DFT results

r2SCAN+rVV10 run on VMoB₂ (vanadium molybdenum boride) (space group Amm2) finished: magnetic moment per atom = 0.0 μB per atom
r2SCAN meta-GGA run on Ag₄Bi₂O₅ (silver bismuth oxide) (space group Pnna), V_O× defect, oxygen-rich environment finished: formation enthalpy = 2.4 eV
r2SCAN+D4 run on ZrNbTe4 (space group C2/m) finished: formation enthalpy = -0.8 eV atom⁻¹
r2SCAN+rVV10 run on InSbSe (space group Pm), V_Se× defect, selenium-rich environment finished: formation enthalpy = 2.3 eV
r2SCAN+U run on ordered Mg₀.₇₅Hg₀.₂₅FeP₄O₁₂ (space group P2) finished: V/N = 12 Å³/atom
r2SCAN meta-GGA run on BaSe3 (space group P-421m), (111) surface finished: surface formation energy = 0.3 J/m^2
r2SCAN meta-GGA run on rock-salt ZrC (space group Fm-3m), (100) surface (remark: on (100), C next to Zr, H to C and Zr) finished: activation barrier Ea for CH₄(ads) dissociation calculated with the r2SCAN functional = 1.24 eV, dissociative adsorption barrier of gas-phase CH₄ (r2SCAN) = 1.129 eV, transition-state (TS) energy for CH₄ splitting at the r2SCAN level = 1.13 eV
a fit to the RPA's screening (on r2SCAN's bands) run on AlTaO₄ (aluminum tantalum oxide) (space group C2/m) finished: inverse screening length = 1.40 Å⁻¹